DFT-PBEsol gives Mn4P3 [C2/m, No. 12] a density of 6.470 g cm⁻³, a mean nearest-neighbor separation of 2.219 Å, a unit-cell parameter a of 12.42 Å, a b-axis lattice constant of 3.108 Å, a c of 8.473 Å and a lattice parameter β (conventional cell) of 101.1 degrees.